formula; space group; system; functional; remark; result; lab value
La₆PbSn; P4/mmm, tetragonal; -; SevenNet-l3i5 (machine-learned potential); -; formation energy -0.46 eV/atom; -
millerite-type NiSe; -; -; rev-vdW-DF2; -; "lattice constant a 9.953 Å; lattice constant c 3.329 Å; density 7.203 g/cm³; mean distance to the nearest neighbour 2.372 Å; shortest distance from Ni to another atom 2.372 Å"; a = 10.01 Å (mäkinenite (γ)), density 7.22 g/cm³ (mäkinenite (γ), calculated from X-ray cell)
Hg₄SSe₂Te; P3m1, trigonal; -; PET-OMAD-S (machine-learned potential); -; formation energy -0.16 eV/atom; -
1T-SnSe2; P-3m1; -; GW (G₀W₀@LDA); -; calculated smallest direct gap 1.200 eV; smallest direct gap 1.62 eV (CdI2 type, single crystal, 300 K, forbidden direct transitions, optical absorption edge)
Sc3C2I; P-3m1; -; SevenNet-0 (machine-learned potential); -; bulk modulus 103 GPa; -
Ga₅P₃As₂; R3m, rhombohedral; -1.5% uniaxial strain along [1-100]; GFN1-xTB (tight binding); -; "energy relative to the unstrained cell 1.514 meV/atom; uniaxial stress, positive in tension -1.409 GPa"; -
NbMoTe₄; P6̄m2, hexagonal; +3.6% biaxial strain in the (0001) plane; rev-vdW-DF2; doubtful; energy relative to the unstrained cell 26.67 meV/atom; -
B₄N₃P; P4̄3m, cubic; -; optB88-vdW; without LO-TO splitting; highest zone-center phonon frequency 1160 cm-1; -